First-principles data

compound; symmetry; functional; strain at the best match to diamond(001) that keeps its symmetry [%]; smallest cell that fits diamond(001) within 2% [Å²]; strain at the best simple match to diamond(001) that keeps its symmetry [%]; strain at the best simple match to diamond(001) [%]
Th2Zr2Ir; I4/mmm; DFT (r2SCAN); 5.8; 57; 5.8; 5.8